First-principles data

With DFT-PBEsol, we obtain for the Ir_Pt defect in Cu3Au-type MnPt3 (4.17% Ir) a D(E) averaged from about 0.4 eV below to about 0.4 eV above EF of 0.859 states/eV per atom, a spin polarisation of the electronic states near the Fermi level of 39.62 %, a cell spin magnetic moment of 32.8 Bohr magnetons and a maximum atom-resolved spin moment of 3.773 Bohr magnetons.

With DFT-r2SCAN, we obtain for the (100) facet of CaMgCu in P4/nmm, tetragonal (4.2 Å film) a surface energy per unit area of 0.7 J/m^2.

With PET-MAD-S 1.6 (machine-learned potential), we obtain for the (001) facet of YAsTe in Pnma, orthorhombic (6.0 Å film) a surface energy per unit area of 1.1 J/m^2.

Calculations on the Sn_As defect (site 1 of 2) in SrLaAs2O8 in I-4, tetragonal (1 in 4) with DFT-r2SCAN yield a D(E) averaged from about 0.4 eV below to about 0.4 eV above EF of 0.842 states/eV per atom.

With DFT-HSE06, we obtain for the Ga_Hg defect in Ag2HgGeSe2Te2 in C2, monoclinic (1 in 4) (remark: doubtful: it includes the strain energy of another functional's geometry) a substitution energy E_sub of 0.0 eV.

Calculations on the (11-20) surface of MgCrF6 in P312 (9.6 Å film) with DFT-PBEsol yield a work function φ of 8.2 eV.

Calculations on the Ge_Sn (q = 0) defect in ordered Si0.5Ge0.375Sn0.125 in Pmm2, orthorhombic (32-atom cell) with DFT-r2SCAN yield an average nearest-neighbor outward relaxation at the defect site of -0.134 angstrom and a largest atomic shift in the host crystal of 0.134 angstrom.

With DFT-PBEsol, we obtain for the (110) surface of CdSiN2 in I-42d (13.5 Å film) an ionization energy of 5.7 eV.

With DFT-HSE06, we obtain for the (110) facet of Sc2NiAl in P4/mmm, tetragonal (11.3 Å film) a work function φ of 3.7 eV.

With DFT-PBEsol, we obtain for V10Mo in C2/m, monoclinic a volume per atom of 13 Å³ per atom.

Calculations on Zn5SSe3Te in R3m, rhombohedral with GAM yield a calculated smallest direct gap of 0.578 eV.

Calculations on the N_O defect (next to 1 Ge) in U2SiGeO8 in I-4, tetragonal (6.25% N) with DFT-PBEsol yield a cell spin magnetic moment of 7 Bohr magnetons and a maximum atom-resolved spin moment of 1.548 Bohr magnetons.

With DFT-r2SCAN, we obtain for Ti substituting for Ta in 1T-TaS2 in P-3m1 (1 in 9) a D(E) averaged from about 0.4 eV below to about 0.4 eV above EF of 0.453 states/eV per atom.

With MACE-MPA-0 (machine-learned potential), we obtain for the Mg_Sn defect (next to 4 Au and 2 Sb) in AuSn3Sb2 in I4/mmm, tetragonal (1 in 15) a substitution energy E_sub of -0.2 eV.

With SevenNet-0 (machine-learned potential), we obtain for Co6HfZrTiSi6 in Fmm2, orthorhombic a compression modulus of 175 GPa.

Calculations on Sr6PdZn in P-31c, trigonal with DFT-PBEsol yield a D(E) averaged from about 0.4 eV below to about 0.4 eV above EF of 0.921 states/eV per atom.

With DFT-r2SCAN, we obtain for Y2Rh3Sn5 in P2_1, monoclinic a D(E) averaged from about 0.4 eV below to about 0.4 eV above EF of 0.404 states/eV per atom.

Calculations on RuPdGeSi in Pmn2_1, orthorhombic with DFT-PBEsol yield a Hill shear modulus of 96.21 GPa, a Young's modulus (Voigt–Reuss–Hill average) of 247.4 GPa, an isotropic Poisson ratio (VRH) of 0.286, a longitudinal wave speed cL in a polycrystal of 6.011 km/s, a polycrystalline transverse sound velocity of 3.293 km/s and a Debye temperature ΘD from the average sound velocity of 449.1 K.

With r²SCAN-L, we obtain for TiV3O8 in P1, triclinic a D(E) averaged from about 0.4 eV below to about 0.4 eV above EF of 0.301 states/eV per atom, a spin polarisation of the electronic states near the Fermi level of 97.49 % and a maximum atom-resolved spin moment of 1.202 Bohr magnetons.

Calculations on the Se_Te (q = 0) defect (site 3 of 4) in Ge7SSe2Te4 in Cm, monoclinic (42-atom cell, from the pure elements) with SevenNet-l3i5 (machine-learned potential) yield an E_f of -0.3 eV.

Calculations on the (001) facet of CrRu2 in C2/m, monoclinic (6.0 Å film) with DFT-r2SCAN (remark: doubtful: it includes the strain energy of another functional's geometry) yield a surface energy per unit area of 2.7 J/m^2.

With DFT-r2SCAN, we obtain for cubic perovskite CsCdBr3 in Pm-3m a me* of 0.19 mₑ.

With DFT-r2SCAN, we obtain for the (010) surface of MgAg5Ga6 in C2/m (13.2 Å film) a work function φ of 4.4 eV.

With DFT-PBEsol, we obtain for the (110) facet of Zr4AuAg in P4/mmm, tetragonal (4.6 Å film) a surface energy per unit area of 1.8 J/m^2.

Calculations on the Bi_Mo defect in A15 Mo3Al in Pm-3n, cubic (1 in 24) with r²SCAN+SOC yield a substitution energy E_sub of 4.3 eV.

With vdW-DF3-opt2, we obtain for Ta3Zr3GaBi2 in P-62m (remark: doubtful: it includes the strain energy of another functional's geometry) an enthalpy of formation of -0.1 eV/atom.

Calculations on Ga3Al3Sb2PAs3 in Cm, monoclinic with DFT-PBEsol yield a crystallographic density Dx of 4.517 g cm⁻³, a mean distance to the closest neighbouring atom of 2.449 angstrom, a lattice parameter a of 7.078 angstrom, a b of 12.27 angstrom, a lattice parameter c of 7.081 angstrom and a β angle of the conventional unit cell of 109.3 degrees.

Calculations on the Au_As defect (6-fold site) in As2Se3 in C2/m, monoclinic (1 in 12) with optB88-vdW (remark: doubtful: it includes the strain energy of another functional's geometry) yield a substitution energy E_sub of 0.8 eV.

Calculations on CaZn2Ga3 in P6/mmm, hexagonal with DFT (LDA) yield a D(E) averaged from about 0.4 eV below to about 0.4 eV above EF of 0.341 states/eV per atom.

Calculations on K2Pb2Ge2O7 in P-3 with DFT-PBEsol yield a calculated smallest direct gap of 3.221 eV.

Calculations on In3GaTeSe3 in Pm, monoclinic with HSE06+D3(BJ) yield a calculated smallest direct gap of 1.211 eV and a harmonic average of the effective mass of holes over crystal directions of 0.257 mₑ.

With r²SCAN+D3(BJ)-ATM, we obtain for a neutral C interstitial in Ag2Cu3Al2 in R3m (28-atom cell, from the pure elements) an E_f of 1.7 eV.